Computed values

formula; space group; case; method; remark; result; expt.
monoclinic BaSrZrWO4N2; Cc, monoclinic; -; r2SCAN+rVV10; -; bulk modulus K 137 GPa; -
tetragonal Mg2Be8C5; I4/mmm, tetragonal; -; r2SCAN; -; V/N 7.7 Å^3/atom; -
monoclinic CuGeSiP3; Cm, monoclinic; -; HSE06; -; calculated energy band gap 0.38 eV; -
hexagonal NaGeN; P6_3mc, hexagonal; -; r2SCAN+rVV10; -; formation energy from the elements -0.25 eV/atom; -
monoclinic Li3In17N18; Pm, monoclinic; -; HSE06; -; calculated min. direct gap 0.81 eV; -
rhombohedral ordered Hg0.5Cd0.5O; R-3m, rhombohedral; -; the study of doping limits (r2SCAN, against HSE06's band edges); -; "upper limit of the Fermi level under n-type doping, measured down from the CBM -1.12 eV; p-type doping limit relative to the valence band maximum -0.09 eV; lower of the n-type and p-type doping limits -1.12 eV"; -
orthorhombic PbGaF5(100) slab; P2_12_12_1, orthorhombic; -; r2SCAN; -; ionization potential 8.16 eV; -
rock salt burnt lime(100) slab; Fm-3m, cubic; -; r2SCAN; -; surface energy γ 0.79 J m⁻²; CaO (Fm-3m): mean surface energy 1.37 J/m² (296 K, surface enthalpy from heat of dissolution of powder, heat of solution calorimetry)
triclinic Cu3ZnGa2Si5AsP12; P1, triclinic; -; r2SCAN; -; "theoretical density 3.69 g/cm3; energy above the convex hull of competing phases 25 meV/atom; cohesive energy (E_coh) 3.87 eV/atom"; -
cubic Ca2HgGa; Fm-3m, cubic; -; r2SCAN; -; V/N 25.5 Å^3/atom; -
Ba8SnO6; I4/mmm; -; r2SCAN; -; total magnetic moment per atom 0.00 μ_B/atom; -
orthorhombic carborundum; Pbam, orthorhombic; -; r2SCAN+rVV10; -; formation energy from the elements -0.29 eV/atom; SiC (phase not stated): formation enthalpy -66.2 kJ/mol (298 K)
monoclinic RaSi5PN9; Cc, monoclinic; -; r2SCAN; -; formation energy from the elements -1.22 eV/atom; -
tetragonal Mn2FeVN4; P4/mmm, tetragonal; -; r2SCAN; -; "site magnetic moment (max.) 3.27 Bohr magnetons; J_s 0.31 T; modulus of the electron spin polarization P(E_F) 43 %; E(lowest non-FM order) − E(FM) -100 meV per magnetic atom"; -
rhombohedral ordered Sr0.25Ca0.75ZrO3; R3, rhombohedral; neutral oxygen vacancy (V_O); r2SCAN; -; change in total supercell magnetisation on introducing a vacancy 0.00 Bohr magnetons; -
orthorhombic ordered Mg5.75Zn0.25SbAsN2; Pmm2, orthorhombic; -; r2SCAN; -; bulk modulus K 91 GPa; -
Na3GaO2(O2); P-1; -; r2SCAN; -; energy above the convex hull of competing phases 110 meV/atom; -
Bi2CoIrSe2; P21; -; r2SCAN+rVV10; the magnetic order is undecided; total magnetic moment per atom 0.02 μ_B/atom; -
monoclinic Cs7Ga9S16; P2, monoclinic; -; r2SCAN+rVV10; -; total magnetic moment per atom 0.00 μ_B/atom; -
hexagonal Zr2BN(10-18) slab; P6_3/mmc, hexagonal; -; r2SCAN; -; surface energy γ 2.23 J m⁻²; -
orthorhombic Sr3ONF; Imm2, orthorhombic; -; r2SCAN; -; V/N 18.2 Å^3/atom; -
monoclinic lithium niobite; Cm, monoclinic; neutral niobium vacancy (V_Nb), under niobium-rich conditions; r2SCAN; -; formation enthalpy 1.15 eV; -
tetragonal Sc2TiAl6(213) slab; I4_1/amd, tetragonal; -; r2SCAN; -; surface energy γ 1.48 J m⁻²; -
tetragonal Cu2NiAl; P4mm, tetragonal; -; r2SCAN; -; V/N 11.6 Å^3/atom; -
tetragonal SrMnGe; P4/nmm, tetragonal; -; r2SCAN+rVV10; -; "theoretical density 4.44 g/cm3; cohesive energy (E_coh) 3.34 eV/atom; Fermi-level density of states 0.704 per eV per atom"; -
GeSb7; Pm; (101) surface; r2SCAN; -; surface energy γ 0.20 J m⁻²; -
rhombohedral ordered IrSb1.5As1.5; R-3, rhombohedral; -; r2SCAN+rVV10; -; calculated energy band gap 0.36 eV; -
orthorhombic bismuth indate; Pnma, orthorhombic; -; r2SCAN, with faces that a learned potential relaxed and DFT didn't; -; energy of formation of a 5 nm nanocrystal based on surface slabs optimised with an ML potential instead of DFT -1.419 eV/atom; -
orthorhombic LiMoP; Pmmn, orthorhombic; -; r2SCAN; -; V/N 15.7 Å^3/atom; -
wurtz-stannite Cu2HgSiSe4; -; -; r2SCAN; -; bulk modulus K 66 GPa; -
InClF2; P3221; -; r2SCAN+rVV10; -; calculated energy band gap 3.20 eV; -
Hf9C8O2; R-3m; (0001) surface; PBEsol; -; vacuum work function 5.31 eV; -